Calculated properties

At the HSE06 with spin-orbit coupling level, AgHgGaTe3 (C2221) shows a fraction of the CBM spin texture along a single axis (HSE06) of 72 %, a HSE06 spin splitting at the conduction band minimum of 0.000 meV, a HSE06 band-gap energy (SOC included) of 0.66 eV, a single-axis spin fraction at the valence band edge in HSE06 of 53 %, a valence-band-edge spin splitting calculated with HSE06 of 0.000 meV and a spin-orbit split-off energy ΔSO (HSE06) of 0.861 eV.